Calculations on silver replacing titanium (AgTi) in Ti2Pd3 (C2/m) (1 in 12) with SevenNet-l3i5 (machine-learned potential) yield a substitution energy of 1.07 eV.
Calculations on hafnium replacing lanthanum (HfLa) in SrLaRu2Ge2 (P4mm) (1 in 4) with hybrid DFT (HSE06) yield a substitution energy of 0.95 eV.
Calculations on nitrogen replacing oxygen (NO) (site 2 of 4) in Sc3AlO6 (Cmc2_1) (1 in 24) with SOGGA11 (remark: doubtful: it includes the strain energy of another functional's geometry) yield a substitution energy of 5.12 eV.
With DFT (PBEsol), we obtain for a substitutional cobalt dopant (CoAl) in hcp aluminium (1 in 36) a substitution energy of -0.40 eV.
With r2SCAN+SOC, we obtain for tellurium replacing arsenic (TeAs) (site 1 of 3) in SrPt4As6 (C2/c) (1 in 24) (remark: doubtful: it includes the strain energy of another functional's geometry) a substitution energy of 0.90 eV.
With SOGGA11, we obtain for cobalt replacing gallium (CoGa) in chalcopyrite silver gallium ditelluride (1 in 8) (remark: doubtful: it includes the strain energy of another functional's geometry) a substitution energy of 1.18 eV.
Calculations on oxygen replacing fluorine (OF) in silver(III) fluoride (Im-3) (1 in 24) with SevenNet-0 (machine-learned potential) yield a substitution energy of 2.78 eV.
Calculations on zirconium replacing thulium (ZrTm) in TmPtSb (F-43m) (1 in 8) with DFT (PBEsol) yield a substitution energy of -0.45 eV.
Calculations on O substituting for C (site 1 of 2) in Ti5V2C3 (R-3m) (1 in 12) with BEEF-vdW (remark: doubtful: it includes the strain energy of another functional's geometry) yield a substitution energy of -3.99 eV.
With MACE-MPA-0 (machine-learned potential), we obtain for bismuth replacing strontium (BiSr) in Sr3FeN3 (P6_3/m) (1 in 12) a substitution energy of 1.93 eV.
Calculations on Na substituting for Au in β-Ti3Au (Pm-3n) (1 in 8) with DFT (PBEsol) yield a substitution energy of 4.87 eV.
Calculations on cadmium replacing zinc (CdZn) in MgZnSn (Cmc2_1) (1 in 8) with AM05 (remark: doubtful: it includes the strain energy of another functional's geometry) yield a substitution energy of 0.04 eV.
With DFT (PBEsol), we obtain for Bi substituting for Al in D0c Pt3Al (1 in 8) a substitution energy of 2.84 eV.
Calculations on calcium replacing magnesium (CaMg) (site 2 of 3) in SrMg9Y2 (C2/m) (1 in 27) with optB88-vdW (remark: doubtful: it includes the strain energy of another functional's geometry) yield a substitution energy of 0.44 eV.
Calculations on lutetium replacing barium (LuBa) in Ba2IrO4 (I4/mmm) (1 in 10) with MS-PBEl (remark: doubtful: it includes the strain energy of another functional's geometry) yield a substitution energy of -0.91 eV.
Calculations on zinc replacing gallium (ZnGa) (next to 2 N) in Ga4NAs3 (Amm2) (1 in 16) with DFT (PBEsol) yield a substitution energy of 0.09 eV.
With PET-OMAD-S (machine-learned potential), we obtain for zinc replacing gold (ZnAu) (site 1 of 3) in Ca3Au4 (R-3) (1 in 16) a substitution energy of 0.96 eV.
Calculations on Au substituting for Cu in ZrNiCuAl (F-43m) (1 in 8) with PET-OMat-S (machine-learned potential) yield a substitution energy of 0.00 eV.
With BEEF-vdW, we obtain for indium replacing iron (InFe) in L12-ordered Fe3Pt (1 in 24) (remark: doubtful: it includes the strain energy of another functional's geometry) a substitution energy of 0.24 eV.
With SevenNet-0+D3(BJ) (machine-learned potential), we obtain for phosphorus replacing oxygen (PO) (4-fold site) in orthorhombic lanthanum scandium oxide (Pnma) (1 in 24) a substitution energy of 6.75 eV.
Calculations on Al substituting for Cd (site 2 of 3) in Cd3PCl3 (Pm) (1 in 12) with DFT (PBEsol) yield a substitution energy of 0.03 eV.
Calculations on aluminum replacing tin (AlSn) in La4Sn3 (I-43d) (1 in 12) with DFT (PBEsol) yield a substitution energy of 1.68 eV.
With AM05, we obtain for silver replacing ruthenium (AgRu) (site 2 of 3) in Ru5Rh2Al7 (P2/m) (1 in 10) (remark: doubtful: it includes the strain energy of another functional's geometry) a substitution energy of 0.42 eV.
Calculations on arsenic replacing selenium (AsSe) in stannite copper cadmium tin selenide (1 in 16) with PET-MAD-S 1.6+D3(BJ) (machine-learned potential) yield a substitution energy of 1.07 eV.